2H-MoS2 in P63/mmc, Ta on Mo's site next to a vacancy of S, 2H polytype, at the measured lattice, charge -1, atom: Mo with 5 S at 2.38 to 2.40 Å, 2.4 Å from the defect; PBEsol ΔSCF on r²SCAN geometries (remark: such values missed their lab check, which had only other elements); ΔE$_B$(Mo 3d) relative to the perfect crystal: -0.66 eV